DFT results

Q: What does SevenNet-0 (machine-learned potential) give for Si2GeO6 [C222] ((100) biaxial strain, ε = -2%)?
A: The energy relative to the unstrained cell is 6.208 meV/atom and the mean in-plane stress, positive in tension is -3.325 GPa.

Task: estimate the LAK result for a sheet of WTe2 (+0.8% biaxial strain in its plane).
Answer: energy relative to the unstrained cell 1.526 meV/atom and mean in-plane stress, positive in tension 0.834 N/m

Q: What does PET-OMAD-S (machine-learned potential) give for a 2D form of ordered GaSe0.5S0.5 (in-plane εxx = εyy = +1%)?
A: The energy relative to the unstrained cell is 1.660 meV/atom and the mean in-plane stress, positive in tension is 0.897 N/m.

Task: estimate the DFT-PBEsol result for Pb2HfSnO6 [P4/m] (-2.25% biaxial strain in the (001) plane, other dimensions held).
Answer: energy relative to the unstrained cell 17.45 meV/atom and mean in-plane stress, positive in tension -9.347 GPa